Computed values

Task: estimate the DFT-r2SCAN result for Br6PbRbTl in P312, no. 149 (remark: without LO-TO splitting).
Answer: maximum zone-center phonon frequency (no LO-TO splitting) 145 cm^-1

Q: What does DFT-HSE06 give for NbPdPt in Imm2, no. 44 (same cell size and shape as NbCoPd) (remark: doubtful: differences from other cells or methods may come from unequal k-meshes, smearings or other settings; without LO-TO splitting)?
A: The maximum zone-center phonon frequency (no LO-TO splitting) is 229 cm^-1.